First-principles data

4H-SiC in P6_3mc, (C_i–Si_C) defect complex, in its lowest form at each charge by HSE06 (remark: not checked against measurements) -> lowest eigenvalue of the elastic dipole tensor in charge state 0 (positive for lattice expansion) 14.4 eV, second-largest principal component of the elastic dipole tensor for charge state 0 (positive if the defect expands the lattice) 31.3 eV, largest principal value of the elastic dipole tensor in charge state 0 (positive for lattice expansion) 55.7 eV
amorphous In-Zn oxide (In:Zn = 2:1), O atom (bonded to 2 In and 2 Zn at 1.96 to 2.42 Å), defect-free, quenched sample 7 by LAK on r²SCAN geometries (remark: such values missed their lab check; a learned potential made the glass) -> ¹⁷O C_Q -1.53 MHz
bare wurtzite ZnO(10-10), reaction SiCl3* → SiCl2* + Cl* (further dissociation; following Si2Cl6 → SiCl3* + SiCl3*; the grafted Si is bonded to one O of the surface; SiCl3 = trichlorosilyl), 1.34 nm² cell by rev-vdW-DF2//r²SCAN+rVV10 (remark: not checked against measurements) -> activation energy 0.41 eV, barrier for the reverse reaction 1.11 eV
clean NiAl(110) slab, Cl atom (bonded to W, and to Al of the surface; Cl-W 2.43 Å, Cl-surface Al 2.34 Å; one of 2 alike) of intact adsorbed WOCl4, coverage 1.08 per nm² by RPBE ΔSCF on r²SCAN+rVV10 geometries (remark: its lab check passed, but had no case like this; partly dissociated, with a bond stretched by over 18%) -> Cl 2p3/2 core-level binding energy (CLBE, Fermi-level reference, aligned to one measured peak) 198.97 eV
the gas-phase oxidative addition TaHCp2 + PH3 → TaH2(PH2)Cp2 by ωB97X-D3(BJ) -> Ta partial charge in the first reactant (Hirshfeld scheme) 0.24 e, P–H interatomic distance for the bond undergoing reaction in the second reactant 1.42 angstrom, MBO(P–H) for the reacting bond in the second reactant 0.98, Hirshfeld charge on P in the second reactant 0.02 e
an O vacancy with added 2 H near the interface of HfO2 on Si(001), 2.7 Å into the amorphous HfO2 from interface 1, the upper (001) face of Si against HfO2 by HSE06 (remark: one site in one model; this method missed its lab check) -> +2/0 trap level above the silicon valence band edge 0.95 eV
OH-terminated α-cristobalite SiO2(101) with 4.9 single Si-OH groups per nm², band of the skeletal bend at C bonded to O and Ru (mixed with the skeletal bend at Ru bonded to two C and three O; torsion of OH bonded to Si; the lower in wavenumber of 2 such; one mode per cell) at the reacting site after the step O-Ru(C5H5)(CO)2* + H2O → O-Ru(OH)(CO)2* + CpH (earlier: RuCpEt(CO)2 binds at O-H and loses Et as C2H6), 1.6 nm² cell by rev-vdW-DF2 (remark: not checked against measurements; the product may have lower forms; less sure, as it couples to atoms that were held) -> IR intensity per cell with the field normal to the surface 3.0 km/mol
dissociative electron attachment to gas-phase ZrF4(AsH3) giving ZrF3(AsH3)⁻ (a weakly bound complex of fragments) + F by PBE0-D3(BJ)//ωB97X-D3(BJ) (remark: not checked against measurements) -> thermodynamic threshold energy at 0 K 5.82 eV
cubic La2O3 in Ia-3, W_i defect by r²SCAN with HSE06 band edges (remark: a lower state may be missing; spin-orbit coupling matters here, and is left out; less sure for a partly filled d or f shell; r2SCAN misplaces the host's 4f levels; an unsure finite-size correction; the host's gap may be too narrow) -> (+5/+6) thermodynamic transition level above the valence band edge 1.93 eV, (+5/+6) thermodynamic transition level below the conduction band edge 3.00 eV
clean (100) surface of copper, Cl atom (in ClH2Si; bonded to Si) of the adsorbed product of the step SiH2Cl2 → SiH2Cl* + Cl*, coverage 0.99 per nm² by RPBE ΔSCF on r²SCAN+rVV10 geometries (remark: its lab check passed, but had no case like this; the product may have lower forms) -> Cl 2p3/2 core-level binding energy (CLBE, Fermi-level reference, aligned to one measured peak) 199.03 eV
amorphous In-Ga-Zn oxide (In:Ga:Zn = 2:1:3), Zn atom (bonded to 4 O; 3.97 Å from the defect) at an O vacancy holding two H (charge 0; as two H on metals; the missing O was bonded to 3 In and 1 Zn; nearest metals In at 2.0 Å, In at 2.1 Å, Zn at 2.5 Å, In at 2.6 Å and Zn at 3.2 Å) by HSE06 on r²SCAN geometries (remark: such values missed their lab check; a learned potential made the glass) -> QCC C_Q for Zn-67 -26.8 MHz
H elimination from adsorbed SiH2I2 to adsorbed SiHI2 on Si-terminated IrSi(011) (lattice axes b < a < c) carrying 7.6 preadsorbed Si/nm², 1.57 nm² cell by rev-vdW-DF2 (remark: not checked against measurements) -> ΔEr (each adsorbed species calculated separately) -2.26 eV
amorphous In-Ga-Zn oxide (In:Ga:Zn = 1:2:1), O atom (bonded to 2 In and 2 Ga; 3.93 Å from the defect) at interstitial H (charge -1; as a hydroxyl; nearest metals Zn at 2.3 Å, Ga at 2.6 Å, In at 2.7 Å, In at 2.7 Å and In at 2.8 Å) by LAK on r²SCAN geometries (remark: such values missed their lab check; a learned potential made the glass; metals trap two of the electrons, and in HSE06 such forms are almost never as stable as charge +1; includes a lasting rearrangement of the glass) -> ¹⁷O C_Q 3.68 MHz
regular Si-N bond near the interface of nitrided SiO2 on Si(001), 0.0 Å into the amorphous SiO2 from interface 2, total charge 0, reaction: Si-N + H2 → Si-H + H-N by RPBE (remark: one path at one site in one model; not checked against measurements) -> ΔEIS vs. neutral site + H2(g) 0.94 eV, saddle-point energy relative to the neutral site and H2 at infinite separation 2.47 eV, relative energy of the final state (zero: separated neutral site and H2 gas molecule) 1.46 eV
NaCl-type ZnO with lithium substituting for 4.17% of the cations and charge-balancing vacancies at 2.08% of the oxygen positions, stress-free, one quasi-random Zn46Li2O47 cell by LDA (remark: not checked against measurements) -> lattice parameter a 4.207 angstrom
ordered GeSe0.25S0.75 in P-1, Si_Se defect, an ordered alloy by HSE06 (remark: not converged with the cell's size; a charge may not be stable) -> acceptor ionization energy (-1/0) 0.66 eV, (-1/0) thermodynamic transition level below the conduction band edge 0.98 eV, (-2/-1) thermodynamic transition level above the valence band edge 0.66 eV, (-2/-1) thermodynamic transition level below the conduction band edge 0.97 eV
monoclinic ZrO2 in P2_1/c, (N_O–N_O) defect complex, charge +1, spin 1/2, on the O site with 3 Zr at a mean 2.09 Å and the O site with 3 Zr at a mean 2.09 Å, about C1 symmetry, nucleus: Zr with 6 O at 2.09 to 2.27 Å and 1 N at 2.22 Å, 3.03 Å from the atom with the most spin by DD-PBE0 on HSE06 geometries (remark: the isotropic part lacks core polarization) -> Zr-91 spin-dipolar hyperfine constant A_dip (A∥ = A_iso + 2A_dip) -6.35 MHz
Al2SSe2 quintuple layer of α-In2Se3 type (Se-Al-S-Al-Se from the top), in a form with sixfold metals and the middle anion off-centre, on its own relaxed lattice by LDA (remark: not checked against measurements) -> relative energy with respect to the polar structure 67.19 meV per 5-atom cell
gaseous GeCl2(SMe2), name: dichloro(dimethyl sulfide)germanium by binary-encounter-Bethe (BEB) theory on G0W0 levels//ωB97X-D3(BJ) (remark: not checked against measurements) -> electron ionization (EI) cross-section peak energy 64 eV
clean (010) facet of β-Ga2O3, reaction GaCl3(N2H4)2* + 3 H* (on O) → Ga vacancy holding 3 H + GaCl3(N2H4)2(g) at a top Ga atom (originally bonded to 3 O), 1.37 nm² cell by rev-vdW-DF2//r²SCAN+rVV10 (remark: not checked against measurements; a state may be metastable; the surface is metastable, as it has a lower form) -> energy cost of releasing the etch product from the surface into the gas phase 3.60 eV
aqueous cleavage of the Si-H bond of SiH-H on an edge of a ten-atom cage cut from silicon and capped with H, as on a (100) face (a cluster model of silicon) by HF2⁻ with NH4⁺, 3 further explicit waters, etchant at 1 mol/L, its parts already together, associative path by LC-ωPBE-D3(BJ)/SMD//B3LYP-D4 (remark: this method missed its lab check) -> Gibbs free energy barrier at 25 °C (largest rise from the reactants or any preceding minimum) 88.6 kJ mol⁻¹, log10(k_Eyring/s⁻¹) per bond at 25 °C with 1 mol/L pre-associated etchant -2.7
amorphous gallium-zinc oxide (1:1 Ga:Zn), Ga atom (bonded to 4 O at 1.80 to 1.91 Å), defect-free, quenched sample 8 by LAK on r²SCAN geometries (remark: such values missed their lab check; a learned potential made the glass) -> quadrupole interaction constant C_Q of the ⁷¹Ga nucleus 17.8 MHz
reaction Rh(CH2CHCHCH2)(Cp)* → Rh(CH2CHCCH2)(Cp)* + H* on Rh(111) precovered with 12.7 H per nm², 1.57 nm² cell by r²SCAN+rVV10//rev-vdW-DF2 (remark: the same calculation in rev-vdW-DF2 missed its lab check on clean surfaces' barriers; an adsorbate's ring lies on the surface, and has nearly left its metal; an adsorbed state may be short-lived; the barrier may be too high, as the path starts above the reactants' lowest state; the slab's lower magnetic state isn't used) -> forward barrier Ea,fwd, referenced to the adsorbed reactant 1.65 eV
ordered Hf0.5Zr0.5O2 in Pc, (V_O–Ga_Hf) defect complex, on the O site with 2 Hf + 1 Zr neighbours at a mean 2.11 Å, net spin 1 μB at charge 0 and 0 μB at charge -1 by DD-r²SCAN (remark: one charge is never the lowest (negative U); such values missed their lab check) -> relaxation energy in charge state 0, from the equilibrium geometry of charge state -1 1.78 eV, relaxation energy in charge state -1, from the equilibrium geometry of charge state 0 1.62 eV